First-principles data

| Formula | Space group | System | Method | Remark | ¹⁷O A-tensor eigenvalue of smallest magnitude [MHz] | ¹⁷O HFC principal value Aii (second largest in magnitude) [MHz] | Oxygen-17 hyperfine interaction tensor eigenvalue farthest from zero [MHz] | Core-polarisation term of the isotropic ¹⁷O HFCC [MHz] |
|---|---|---|---|---|---|---|---|---|
| monoclinic HfO2 | P21/c | lithium at an interstitial site next to lanthanum substituting for hafnium, charge +1, spin 1/2, about C1 symmetry, nucleus: O with 3 Hf at 2.03 to 2.13 Å, 2.74 Å from the atom with the most spin | DFT-HSE06 | - | -0.10 | -0.25 | -12.4 | 3.22 |
| α-Al2O3 | R-3c | Ga on Al's site next to interstitial H, charge 0, spin 1/2, about C3 symmetry, nucleus: O with 4 Al at 1.87 to 1.99 Å and 1 H at 2.02 Å, 2.02 Å from the atom with the most spin, mean of 3 alike | DFT-HSE06 | this charge is never the stable one | -27.1 | -27.2 | -54.9 | 6.87 |